quartz (SiO2) [P3_221, no. 154], F_O–H_i complex, charge -1, spin 1/2, about C1 symmetry, nucleus: O with 2 Si at 1.60 to 1.66 Å, 1.66 Å from the atom with the most spin by HSE06 (remark: this charge is never the stable one) → smallest-magnitude principal value of the ¹⁷O hyperfine tensor -39.3 MHz, principal component of A(¹⁷O) with the second-largest magnitude -40.5 MHz, ¹⁷O principal hyperfine coupling constant (largest in magnitude) -81.2 MHz, core correction A_1c to the ¹⁷O Fermi-contact hyperfine coupling 10.2 MHz
the gas-phase ion-pair formation e⁻ + AlH2(OSiMe3) → AlH(OSiMe3)⁺ (rearranged) + H⁻ + e⁻ by CCSD(T)//ωB97X-D3(BJ) (remark: not checked against measurements) → 0 K thermochemical limit for the reaction 9.39 eV
V_O + H near the interface of a-HfO2 on a-In2O3, a-In2O3 side of interface 1, d = 0.6 Å by r2SCAN (remark: one site in one model; a metastable level in HSE06; the glass itself may hold the carrier; the passivant doesn't stay bonded at the defect; the same calculation in HSE06 missed its lab check) → (+2/+1) charge transition level above the a-In2O3 VBM 0.85 eV
reaction tmm* → CH2C(CH)CH2* + H* on Si-terminated tetragonal MoSi2(112), tmm: trimethylenemethane by r2SCAN+rVV10//rev-vdW-DF2 (remark: the same calculation in rev-vdW-DF2 missed its lab check) → reaction barrier measured from the adsorbed reactant 1.25 eV
SiC [P63mc], interstitial Na at the stacking fault (4,1) on (0001), 4H polytype, Zhdanov numbers counted towards the Si face, charge +1 by r2SCAN (VASP) → QTAIM charge q(Na) on the minimum-energy site in or adjoining the fault 0.7 e, closest sodium–carbon contact at the energetically preferred site in or adjoining the fault 2.087 Å, Bader charge of Na far from the fault 0.7 e, shortest Na–C bond length far from the fault 2.086 Å
CH3C(C)NCCH* → CH3C(C)NC* + CH* on Co/Si-terminated CoSi(100) by harmonic transition-state theory on rev-vdW-DF2 (remark: this method missed its lab check on barriers) → log10 of the forward rate constant in s⁻¹ at 200 °C -0.1, log10 of the forward rate constant in s⁻¹ at 300 °C 2.3, log10 of the forward rate constant in s⁻¹ at 400 °C 4.0, log10 k_b (s⁻¹ per site, unit coverages) at 300 °C 3.3
intermediate in the aqueous cleavage of the Si-O bond of Si(OH)2-O in the ring Si(OH)2O(SiH2O) (a cluster model of strained SiO2) by HF, 3 further explicit waters, etchant at 1 mol/L, associative path; at this point: adduct by B3LYP-D4/C-PCM → Si–O_LG distance (LG: leaving group) 1.862 Å, Si-F bond length (entering group) 1.690 Å, bond angle between the newly attached and departing groups 173 °
gas-phase reaction e + GeH4 → GeH3 + H⁺ + 2e by CCSD(T)//ωB97X-D3(BJ) (remark: not checked against measurements) → 0 K thermochemical limit for the reaction 17.21 eV